Calculated properties

crystal  space group  measured  functional  result
Ba6P3O  Cmc21  -  r2SCAN+rVV10  number of interstitial electrons per formula unit 0.12
PuNiCaS$_3$  Cmcm, no. 63  -  r2SCAN  density of states at the Fermi level with spin-orbit coupling 0.69 per eV per atom
Zn$_2$Pt$_2$ZrSc  P$\bar{3}$m1, no. 164  -  r2SCAN  Drude plasma frequency 4.70 eV; RMS Fermi velocity 5.29 ×10⁵ m/s; ρ$_{0λ}$ product 12.6 ×10⁻¹⁶ Ω m²; plasma frequency along the direction where it is lowest 4.62 eV; Drude plasma energy (maximum over directions) 4.85 eV; ρ$_{0λ}$ along the best axis 12.1 ×10⁻¹⁶ Ω m²
Sc$_5$SeS$_5$  C2/m, no. 12  -  r2SCAN  Drude plasma frequency 3.89 eV; RMS Fermi velocity 5.52 ×10⁵ m/s; ρ$_{0λ}$ product 18.8 ×10⁻¹⁶ Ω m²; plasma frequency along the direction where it is lowest 3.07 eV; Drude plasma energy (maximum over directions) 4.48 eV; ρ$_{0λ}$ along the best axis 15.4 ×10⁻¹⁶ Ω m²
GaZnCsBr$_4$  P2$_1$/m, no. 11  -  r2SCAN+rVV10  V/N 32.4 Å³ per atom
LaMn3Ti4O12  Im-3  -  r2SCAN+U  3d-projected electron count per Ti site in the occupied bands 2.0; occupied Ti 3d band center relative to the Fermi level -5.83 eV; 2p-projected electron count per O site in the occupied bands 5.0; occupied O 2p band center relative to the Fermi level -5.56 eV
Ag$_3$Ni$_2$Y$_2$  Cmmm, no. 65  -  r2SCAN  V/N 18.9 Å³ per atom
MgCdTe2  P-4m2  -  r2SCAN+rVV10  electron effective mass m* 0.16 m₀
La12ScAl3  P4/mmm  -  r2SCAN  Bader partial charge averaged over La sites 0.39 e; Bader partial charge averaged over Sc sites 0.01 e; Bader partial charge averaged over Al sites -1.57 e
MnTiB$_4$  P6/mmm, no. 191  -  r2SCAN  reflectance at 450 nm 47 %; reflectance at 550 nm 54 %; reflectance at 633 nm 54 %; reflectance at 650 nm 54 %
NbPd6Cu5  Cmmm  -  r2SCAN  density of states at the Fermi level 0.33 per eV per atom
ZnMg$_{30}$CaO$_{32}$  P4/mmm, no. 123  -  r2SCAN  electron effective mass m* 0.37 m₀
copper indium sulfide  Pna2$_1$, no. 33  CuInS2 (I-42d): size of the birefringence 0.0082 (ne < no); CuInS2 (chalcopyrite, I-42d): refractive index 2.6, electronic permittivity 6.3 (from refractive index squared)  r2SCAN shifted to the HSE06 gap  zero-frequency electronic refractive index 2.71; clamped-ion dielectric permittivity ε(∞) 7.33; refractive index n (λ = 589 nm) 2.80; optical birefringence (λ → ∞) 0.061; double refraction for 589 nm light 0.099; direct-transition absorption onset at α = 1 × 10⁴ cm⁻¹ 1.24 eV
CrKAs$_2$O$_7$  P$\bar{1}$, no. 2  -  r2SCAN+U  ΔE$_f$ -1.83 eV per atom
Ag$_2$YGe$_2$  I4/mmm, no. 139  -  r2SCAN  single-crystal elastic constant C11 141 GPa; single-crystal elastic constant C12 66.3 GPa; single-crystal elastic constant C13 68.7 GPa; single-crystal elastic constant C33 145 GPa; single-crystal elastic constant C44 48.9 GPa; single-crystal elastic constant C66 38.4 GPa
FeMg$_5$Cl$_{12}$  C2/m, no. 12  -  r2SCAN+U+rVV10  m$_e$* along b 4.9 m₀; electron effective mass m$_e$* along the a direction 16 m₀